Simulation summary

We ran r2SCAN meta-GGA on W on the vanadium site (W_V) (9-fold site) in MgV4O10 in Amm2 (1 in 12) and found that its cell parameter a is 11.25 Å, its cell length b is 3.639 Å, its lattice constant c is 10.10 Å, its mean distance between the dopant and the closest atom is 1.724 Å and its lattice volume change on a per-atom basis is 2.356 %.

We ran r2SCAN meta-GGA on Sb on the Ru site (SbRu) in Heusler NbRu2Al (12.5% Sb) and found that its cell parameter a is 6.240 Å, its average bond length at the dopant site (8 nearest neighbors) is 2.779 Å and its lattice volume change on a per-atom basis is 4.194 %.

We ran r²SCAN+rVV10 on Bi on the Se site (BiSe) in W2SSeTe2 in P3m1 (1 in 4) and found that its cell parameter a is 3.393 Å, its lattice constant c is 13.72 Å, its average bond length at the dopant site (3 nearest neighbors) is 2.860 Å and its lattice volume change on a per-atom basis is 1.611 %.

We ran r2SCAN meta-GGA on SrMnP in P4/nmm and found that its cell parameter a is 3.777 Å and its lattice constant c is 9.484 Å.

When 8H-ZnS in P63mc is calculated with r2SCAN meta-GGA, the cell parameter a is 3.810 Å and the lattice constant c is 24.91 Å. In experiments on ZnS (P63mc), a = 3.82, c = 24.96 Å (8H).

We ran r2SCAN meta-GGA on Ta substituting for Hf in HfNiCuIn in P-3m1 (1 in 8) and found that its cell parameter a is 4.307 Å, its lattice constant c is 7.930 Å, its average bond length at the dopant site (14 nearest neighbors) is 2.916 Å and its lattice volume change on a per-atom basis is -0.762 %.

When Al substituting for In in LuInO3 in Pnma (1 in 8) is calculated with r2SCAN meta-GGA, the cell parameter a is 5.688 Å, the cell length b is 8.049 Å, the lattice constant c is 5.360 Å, the average bond length at the dopant site (6 nearest neighbors) is 1.971 Å and the lattice volume change on a per-atom basis is -2.669 %.

We ran r2SCAN meta-GGA on Cl on the S site (ClS) (site 1 of 3) in wurtzstannite Cu2ZnGeS4 (1 in 16) and found that its cell parameter a is 7.408 Å, its cell length b is 6.570 Å, its lattice constant c is 6.198 Å, its average bond length at the dopant site (4 nearest neighbors) is 2.533 Å and its lattice volume change on a per-atom basis is 1.744 %.

We ran HSE06 hybrid DFT on Cu2InAlS2Se2 in C2 and found that its cell parameter a is 7.879 Å, its cell length b is 11.11 Å, its lattice constant c is 5.591 Å, its mass density is 4.705 g/cm3, its average nearest-neighbor distance is 2.350 Å and its cell angle beta (conventional cell) is 134.9 deg.

We ran r²SCAN+D3(BJ) on CaI2 in R-3m and found that its cell parameter a is 4.477 Å and its lattice constant c is 21.11 Å.

When Li substituting for Cu (site 3 of 4) in Mg3Cu8Zn in Cm (1 in 24) is calculated with r2SCAN meta-GGA, the cell parameter a is 8.479 Å, the cell length b is 4.873 Å, the lattice constant c is 8.459 Å, the average bond length at the dopant site (6 nearest neighbors) is 2.452 Å and the lattice volume change on a per-atom basis is 0.393 %.

When Ba2HfTe4 in P2_1/m is calculated with r2SCAN meta-GGA, the cell parameter a is 7.896 Å, the cell length b is 7.838 Å and the lattice constant c is 9.738 Å.